Calculated properties

When the band of the O-H stretch of OH bonded to Ga (one mode per cell) at the reacting site before the step O-GaMe2* + H2O → O-GaMe(OH)* + CH4 (earlier: GaMe3 binds at O-H and loses Me as CH4) on a-InGaZnO₄ with 6.9 surface OH sites per nm² (slab model with a cell area of 1.2 nm²) is calculated with GGA-PBEsol (remark: not checked against measurements; one small patch, and a learned potential made the glass; noisy force constants), the infrared intensity (per cell, field normal to the surface) is 9.3 km/mol.

When the band of the symmetric stretch of H bonded to Mo and Si (mixed with the antisymmetric stretch of H bonded to Mo and Si; 2 modes per cell) at the reacting site after the step SiH2Cl2 → SiH2Cl* + Cl* on pristine Mo(110) (slab model with a cell area of 1.1 nm²) is calculated with rev-vdW-DF2 (remark: not checked against measurements; the product may have lower forms), the infrared intensity (per cell, field normal to the surface) is 31 km/mol.